First-principles data

With r²SCAN, we obtain for a neutral Ge-on-Pd antisite (Ge_Pd) in Heusler LiPd2Ge [Fm-3m] (32-atom supercell) a density of states within about 0.4 eV of the Fermi level of 0.344 states/eV per atom.

With r²SCAN+D3(BJ), we obtain for MoAlB MAB phase a density of states within about 0.4 eV of the Fermi level of 0.205 states/eV per atom.

With LDA (VWN), we obtain for a neutral Ru-on-Ni antisite (Ru_Ni) in RuNiAl2 [Fm-3m] (32-atom supercell) a density of states within about 0.4 eV of the Fermi level of 0.276 states/eV per atom.

With LDA, we obtain for a neutral As vacancy defect (v_As) (7-fold site) in ZrAs2 [Pnma] (24-atom supercell) a density of states within about 0.4 eV of the Fermi level of 0.316 states/eV per atom.

With PBEsol, we obtain for Au at the Ag position (Au_Ag) in L12 AgPt3 [Pm-3m] (substituted fraction x = 1/8) a density of states within about 0.4 eV of the Fermi level of 0.927 states/eV per atom.

In experiments on Au (Fm-3m), the shear modulus is 28 GPa (hard), the Young's modulus is 79 GPa (annealed), the C11 is 192.44 GPa (single crystal, 296.5 K), the C12 is 157 GPa (single crystal, 298 K, adiabatic) and the C44 is 42.3 GPa (single crystal, 298 K). Calculations on face-centered cubic Au with PBEsol yield a density of states within about 0.4 eV of the Fermi level of 0.305 states/eV per atom, a shear modulus (Hill average) of 24.06 GPa, a Young's modulus (Hill average) of 69.02 GPa, an elastic constant C11 of 193.4 GPa, an elastic constant C12 of 166.0 GPa and an elastic constant C44 of 35.07 GPa.

With PBEsol, we obtain for Au2ZnCd [P2/m] a density of states within about 0.4 eV of the Fermi level of 0.293 states/eV per atom and an energy of mixing from AuCd and AuZn in the R-3m structure of 28.14 meV/atom.

With RPBE, we obtain for a neutral Au vacancy defect (v_Au) in pyrite-type AuSb2 (24-atom supercell) a density of states within about 0.4 eV of the Fermi level of 0.470 states/eV per atom.

Calculations on S substituting for N in θ-TaN [P-6m2] (1 in 18) with r²SCAN+SOC yield a density of states within about 0.4 eV of the Fermi level of 0.082 states/eV per atom.

With PBEsol, we obtain for Hf4NbN5 [R-3m] a density of states within about 0.4 eV of the Fermi level of 0.305 states/eV per atom.

Calculations on Si substituting for Al (site 2 of 5) in Co2NiCu2Al5 [P4mm] (20% Si) with r²SCAN yield a density of states within about 0.4 eV of the Fermi level of 0.267 states/eV per atom, a spin polarisation near the Fermi level of 7.59 %, a net spin moment of the cell of 1.146 μB and a largest spin moment on one atom of 0.780 μB.

Calculations on MgLa6In [P1] with PBE yield a density of states within about 0.4 eV of the Fermi level of 1.353 states/eV per atom.

With r²SCAN, we obtain for As at the Te position (As_Te) (next to 3 Sn) in ZrSn3Te8 [R-3m] (dopant: As, 6.25%) a density of states within about 0.4 eV of the Fermi level of 0.504 states/eV per atom.

With r²SCAN, we obtain for Zr3CN [R-3] a density of states within about 0.4 eV of the Fermi level of 0.576 states/eV per atom.

Calculations on Pb3C2Ge [P3m1] with r²SCAN yield a density of states within about 0.4 eV of the Fermi level of 0.187 states/eV per atom.

Calculations on B at the N position (B_N) (next to 1 Hf and 5 Ti) in TiHfCN [P4mm] (substituted fraction x = 1/8) with PBEsol yield a density of states within about 0.4 eV of the Fermi level of 0.239 states/eV per atom.

With r²SCAN, we obtain for Cl at the N position (Cl_N) (next to 3 Hf and 3 Zr) in HfZr2N3 [P-3m1] (substituted fraction x = 1/12) a density of states within about 0.4 eV of the Fermi level of 0.320 states/eV per atom.

With PBE+D3(BJ), we obtain for a neutral W-on-Nb antisite (W_Nb) (next to 6 S) in Nb2W2S7Se [P3m1] (36-atom supercell) (remark: doubtful: the average over energy may be far from the value at the Fermi level itself, and can even change the other way) a density of states within about 0.4 eV of the Fermi level of 0.326 states/eV per atom.

Calculations on ZnCdSi2Bi4 [I-4] with PW91 yield a density of states within about 0.4 eV of the Fermi level of 0.110 states/eV per atom.

With r²SCAN+rVV10, we obtain for Te at the S position (Te_S) (site 3 of 4) in NbMoS4 [Cm] (substituted fraction x = 1/24) a density of states within about 0.4 eV of the Fermi level of 0.477 states/eV per atom.

Calculations on Ru3CoNi4 [P2/m] with PBEsol yield a density of states within about 0.4 eV of the Fermi level of 1.416 states/eV per atom, a spin polarisation near the Fermi level of -17.30 % and a largest spin moment on one atom of 1.748 μB.

Calculations on Lu at the La position (Lu_La) in anti-ThCr2Si2-type La2BiO2 (dopant: Lu, 25%) with WC yield a density of states within about 0.4 eV of the Fermi level of 0.156 states/eV per atom.

Calculations on Be3Cu [C2/m] with PBE+D3(BJ) yield a density of states within about 0.4 eV of the Fermi level of 0.144 states/eV per atom.

Calculations on a Ga substitutional (Ga_Li) in hcp Li (substituted fraction x = 1/36) with PBE yield a density of states within about 0.4 eV of the Fermi level of 0.444 states/eV per atom.